According to RPBE, TiB2 (P6/mmm) (AlB2-type structure, in shear on (0001) along [2-1-10], other stresses relaxed) has a τ$_{true}$ at shear strain γ = 21% of 39.2 GPa, a τ$_{true}$ at shear strain γ = 24.5% of 41.6 GPa, a τ$_{true}$ at shear strain γ = 28% of 42.8 GPa, a τ$_{true}$ at shear strain γ = 31.5% of 42.5 GPa and a τ$_{true}$ at shear strain γ = 35% of 41.5 GPa.
According to r2SCAN, trinickel aluminide (No. 221) (L12 structure, in shear on (111) along [11-2], other stresses relaxed) has a τ$_{true}$ at shear strain γ = 1.4% of 0.89 GPa, a τ$_{true}$ at shear strain γ = 3.5% of 2.11 GPa, a τ$_{true}$ at shear strain γ = 7% of 3.99 GPa, a τ$_{true}$ at shear strain γ = 10.5% of 5.12 GPa and a τ$_{true}$ at shear strain γ = 12.2% of 5.42 GPa.
According to r2SCAN, Al$_{3}$Ru$_{2}$ (No. 139) (Os2Al3-type structure, in shear on (110) along [1-10], other stresses relaxed) has a τ$_{true}$ at shear strain γ = 18.6% of 17.1 GPa, a τ$_{true}$ at shear strain γ = 19.2% of 17.0 GPa, a τ$_{true}$ at shear strain γ = 20.1% of 16.5 GPa and a τ$_{true}$ at shear strain γ = 21% of 15.8 GPa.
According to RPBE, aluminum antimonide (No. 216) (in shear on (111) along [1-10], other stresses relaxed) has a τ$_{true}$ at shear strain γ = 1.4% of 0.34 GPa, a τ$_{true}$ at shear strain γ = 3.5% of 0.84 GPa, a τ$_{true}$ at shear strain γ = 7% of 1.64 GPa, a τ$_{true}$ at shear strain γ = 10.5% of 2.40 GPa, a τ$_{true}$ at shear strain γ = 14% of 3.07 GPa and a τ$_{true}$ at shear strain γ = 17.5% of 3.64 GPa.